First-principles data

With HSE06, we obtain for substitutional Bi on the Sn site (BiSn) in SnGeSe3 (P-31m) (substituted fraction x = 1/6) (remark: doubtful: the cells may differ in a second way, such as a distortion that only some of them made, so their differences needn't come from the stated change) a DOS within ~0.4 eV of E_F of 0.194 states/eV per atom.
Calculations on a neutral Nb vacancy (VNb) (site 1 of 2) in a sheet of SnTiNb2S8 (pure-element reservoirs, 36-atom supercell) with PET-MAD-S 1.6 (machine-learned potential) yield an E_form of 4.10 eV.
Calculations on As substituting for S (site 2 of 3) in NbW2S3Te3 (Cm) (1 in 9) with BEEF-vdW yield a DOS within ~0.4 eV of E_F of 0.358 states/eV per atom.
With GGA-PBEsol, we obtain for rock-salt strontium telluride (Fm-3m) a static dielectric constant of 11.5.